- (001)-stacked superlattice of MgO and CaO, both in the sodium chloride structure, alternating 1 and 1 cation layers, zero stress, space group P4/mmm, pseudocubic axes with a ≤ b: DFT (LDA) (remark: not checked against measurements) unit-cell dimension a 4.490 Å, lattice parameter b 4.490 Å, cell length c 4.485 Å, volume per f.u. 22.60 Å^3